Simulation summary

Compound  Space group  Case  Functional  Remark  Result
(11-20)-oriented ordered Ga0.5Al0.5N surface  P3m1, No. 156  thickness t = 9.4 Å  RPBE  -  E_vac − E_VBM 5.68 eV
(100)-oriented GeSc2Te4 surface  I-4m2, No. 119  thickness t = 5.9 Å  PET-OMat-S (machine-learned potential)  -  surface energy γ 0.13 J m⁻²
Ag2In3  P-3m1, No. 164  -  PBEsol  -  mean atomic volume 22.3 Å^3/atom
Pb2CuTeO6  I4/m, No. 87  P_O (1-fold site), substituted fraction x = 1/30  r2SCAN+rVV10  doubtful: it includes the strain energy of another functional's geometry  substitution energy E_sub 4.89 eV
(100)-oriented MnP-type PtSi surface  -  thickness t = 11.2 Å  vdW-DF-cx  doubtful: it includes the strain energy of another functional's geometry  surface energy γ 1.99 J m⁻²
4H-Au  P63/mmc  (0001) surface, 16.8 Å film  PBEsol  -  mean nearest-neighbour distance 2.866 Å; extent of the slab's atomic coordinates along the surface normal 14.34 Å; smallest interatomic separation 2.866 Å
Si5Ge11  Pm  -  r2SCAN  -  E_f 0.02 eV/atom
(001)-oriented B20 MnSi surface  -  thickness t = 9.0 Å  PBE  -  DOS near EF (about ±0.2 eV) 0.543 states/eV per atom; degree of spin polarisation around EF -40.95 %; max. atomic spin moment ms 2.723 μ_B